First-principles data

When a complex of interstitial oxygen and interstitial fluorine in diamond cubic silicon (charge -1, atom: Si with 1 O at 1.65 Å, 1 F at 1.84 Å and 3 Si at 2.34 to 2.42 Å, 1.7 Å from the defect) is calculated with r2SCAN ΔSCF (remark: such values missed their lab check; one k-point can split like atoms by about 0.3 eV; the frozen core may make Si's shifts 10 to 20% too large), the ΔBE(Si 2p) vs. defect-free bulk is 0.43 eV, the Si 2p initial-state CLS vs. defect-free bulk is 0.10 eV and the ΔEB(Si 2p) due to final-state effects (vs. the pristine host) is 0.33 eV.